compound & symmetry & theory & mixing energy relative to NaZnAs and NaHgAs in the P4/nmm structure [meV/atom] \\
\hline
Na2ZnHgAs2 & P-4m2 & PET-OMat-S (machine-learned potential) & 31.33 \\